Calculated properties

When neutral Fe_Al in Al₂FeMn in Fm-3m, No. 225 (32-atom cell, chemical potentials of the pure elements) is calculated with PET-OMat-S (machine-learned potential), the formation energy E_f is 0.63 eV.
We ran MACE-MPA-0 (machine-learned potential) on Ta_Mo in MoWSi₂ in P4mm, No. 99 (site fraction 1/8) and found that its substitutional energy is 0.10 eV.
We ran SevenNet-l3i5 (machine-learned potential) on neutral V_Pd (14-fold site) in Pd₆Y₂B in P4/mmm, No. 123 (36-atom cell, chemical potentials of the pure elements) and found that its formation energy E_f is 0.82 eV.
When Bi₅Pd₆AsSb₂ in P1, No. 1 (far configuration) is calculated with DFT-r2SCAN (remark: doubtful: it includes the strain energy of another functional's geometry), the binding energy E_b of the defect pair (negative for attraction) is -0.201 eV.